DFT results

- PbTi3O7(001)/BP(111)A interface, lattice match 2: r2SCAN+rVV10 ideal work of separation (W_sep) 1.65 J m⁻², shortest nearest-neighbour distance across the interface 1.40 Å, interfacial dipole -0.487 eV
- SiO2/HfO2 (amorphous, oxide dipole layer with Zr/C = 75/25): DFT (r2SCAN) (remark: a learned potential made the glass) threshold-voltage change (ΔVTH) -0.107 V, Δt (thickness added to the stack) 2.94 Å, (E − E_crystalline oxide) per cation 0.347 eV
- GaSb/In0.875Al0.125As0.5Sb0.5 on GaSb(001): HSE06+SOC conduction band lineup (In0.875Al0.125As0.5Sb0.5 measured from GaSb) -0.464 eV, valence band lineup (GaSb measured from In0.875Al0.125As0.5Sb0.5) 0.187 eV, computed bandgap of GaSb 0.589 eV, computed bandgap of In0.875Al0.125As0.5Sb0.5 0.312 eV
- P4/mmm TiAlN2(110) [rock salt (100)] on Pnma Sb2Se3(101), fit 2: r2SCAN+rVV10 with HSE06 band edges (remark: this method failed a lab check: a barrier's change between two metals on one substrate) Schottky barrier to the conduction band -0.0619 eV, Schottky barrier to the valence band 1.40 eV
- ScAl3N4(010) [wurtzite (11-20)]/Bi2Te3(0001) interface: r2SCAN+rVV10 ideal work of separation (W_sep) 0.433 J m⁻², shortest nearest-neighbour distance across the interface 2.90 Å, interfacial dipole -0.0415 eV
- Cd4SeS3 in Pmn21: DFT (r2SCAN) ΔEf -0.80 eV atom⁻¹
- Au(001) on SrSnO3(001) (orthorhombic perovskite structure): r2SCAN+rVV10 (remark: this method failed a lab check: a work of adhesion's change between two substrates) separation work 1.13 J m⁻², Wad (capped at 2γ_metal) 1.13 J m⁻², contact angle (CA) 101 °
- Ru on top of Ga2AsSb(001): r2SCAN with HSE06 band edges (remark: this method failed a lab check: a barrier's change between two contacts on one III–V crystal; this method failed a lab check: a barrier's change between two nitrides or other such compounds on Si or Ge) Schottky barrier to the conduction band 0.135 eV, Schottky barrier to the valence band 0.276 eV
- scandium sesquioxide in R-3c, partner: Ag(001), face: (0 1 2): DFT (r2SCAN) adhesion work on the Ag(001) surface (r2SCAN meta-GGA) 0.57 J m⁻², wetting ratio with the silver (001) surface calculated using the r²SCAN meta-GGA 0.29, interface energy γ_int with the (001) face of silver from r²SCAN 1.78 J m⁻²
- I-4 Ni3P(110) on I4/mmm Sr4P2O(110): r2SCAN+rVV10 with HSE06 band edges (remark: this method failed a lab check: a barrier's change between two metals on one substrate) Schottky barrier to the conduction band 1.31 eV, Schottky barrier to the valence band 0.594 eV
- Si(100) covered by SrGa4O7(110): r2SCAN+rVV10 with HSE06 band edges valence band lineup (SrGa4O7 measured from Si) -3.48 eV, conduction band lineup (SrGa4O7 measured from Si) -0.224 eV
- CaO(100) covered by TiO2(100) [P42/mnm]: r2SCAN+rVV10 with HSE06 band edges valence band lineup (TiO2 measured from CaO) -2.21 eV, conduction band lineup (TiO2 measured from CaO) -4.15 eV
- In(101) bonded to polar orthorhombic hafnia-type HfO2(110): r2SCAN+rVV10 with HSE06 band edges Schottky barrier to the conduction band 2.33 eV
- YCu5(11-21)/CdTe(110) interface: r2SCAN+rVV10 shortest nearest-neighbour distance across the interface 2.52 Å, interfacial dipole -0.301 eV
- I4/mcm RbN3(100) on P63mc CdSe(10-10): r2SCAN+rVV10 ideal work of separation (W_sep) 0.307 J m⁻², shortest nearest-neighbour distance across the interface 2.38 Å, interfacial dipole -1.17 eV
- 1L-CdBr2/1L-GeSe: r2SCAN+rVV10 with HSE06 band edges conduction band lineup (CdBr2 measured from GeSe) -0.373 eV
- Fd-3m HfMo2(100) on Im-3m W(111), fit 4: r2SCAN+rVV10 ideal work of separation (W_sep) 5.51 J m⁻², shortest nearest-neighbour distance across the interface 2.58 Å, work function difference (HfMo2 minus W) -0.476 eV
- YAg(100)/ZnP2(001) interface: r2SCAN+rVV10 shortest nearest-neighbour distance across the interface 2.81 Å, interfacial dipole -0.345 eV
- Ba2CaWO6(101) covered by Cu2O(111): r2SCAN+rVV10 with HSE06 band edges valence band lineup (Cu2O measured from Ba2CaWO6) 1.16 eV, conduction band lineup (Cu2O measured from Ba2CaWO6) -1.13 eV
- Cr3Si on top of ZnS(110): r2SCAN with HSE06 band edges (remark: this method failed a lab check: a barrier's change between two contacts on one III–V crystal; this method failed a lab check: a barrier's change between two nitrides or other such compounds on Si or Ge) Schottky barrier to the conduction band 1.55 eV, Schottky barrier to the valence band 1.80 eV
- C2/m Ni3Sn4(100) on Pmc21 AlInN2(100) [wurtzite (11-20)]: r2SCAN+rVV10 with HSE06 band edges (remark: this method failed a lab check: a barrier's change between two metals on one substrate) Schottky barrier to the conduction band 0.849 eV, Schottky barrier to the valence band 1.67 eV
- P43212 SiO2(101) on Fd-3m Si(110), fit 3: r2SCAN+rVV10 ideal work of separation (W_sep) 2.05 J m⁻², shortest nearest-neighbour distance across the interface 1.62 Å, interfacial dipole 0.157 eV
- P-6m2 NbN(10-10) on Imma MgB7(010): r2SCAN+rVV10 with HSE06 band edges (remark: this method failed a lab check: a barrier's change between two metals on one substrate) Schottky barrier to the conduction band 0.683 eV, Schottky barrier to the valence band 1.47 eV
- BaO(100)/SrP(10-10) interface: r2SCAN+rVV10 ideal work of separation (W_sep) 0.755 J m⁻², shortest nearest-neighbour distance across the interface 2.54 Å, interfacial dipole -1.38 eV
- Fm-3m Au(100) on Pm-3m TiRe(100), fit 3: r2SCAN+rVV10 ideal work of separation (W_sep) 3.79 J m⁻², shortest nearest-neighbour distance across the interface 2.64 Å, work function difference (Au minus TiRe) 0.422 eV
- spinel ZnIn2O4 in Fd-3m: derived from HSE06 and from an estimate of the branch point (r2SCAN) shifted branch-point energy relative to the conduction band minimum 0.493 eV
- Fd-3m C(100) on P42/nmc ZrO2(001): r2SCAN+rVV10 ideal work of separation (W_sep) 2.91 J m⁻², shortest nearest-neighbour distance across the interface 1.42 Å, interfacial dipole 1.27 eV
- SrPd5(0001)/Sr3V2O8(0001) interface: r2SCAN+rVV10 shortest nearest-neighbour distance across the interface 2.21 Å, interfacial dipole 3.20 eV
- F-43m GaAs(100) on I-42d SiO2(001): r2SCAN+rVV10 shortest nearest-neighbour distance across the interface 1.85 Å
- TiN(100)/HoN(100) interface: r2SCAN+rVV10 (remark: this method failed a lab check: work of separation) ideal work of separation (W_sep) 1.04 J m⁻²
- Mg3Sb2(10-11) covered by WS2(0001): r2SCAN+rVV10 with HSE06 band edges valence band lineup (WS2 measured from Mg3Sb2) -1.35 eV, conduction band lineup (WS2 measured from Mg3Sb2) -0.366 eV
- SiO2/HfO2 (amorphous, oxide dipole layer with Ga/Nb = 75/25): DFT (r2SCAN) (remark: a learned potential made the glass) threshold-voltage change (ΔVTH) 0.107 V, Δt (thickness added to the stack) 2.37 Å, (E − E_crystalline oxide) per cation 0.179 eV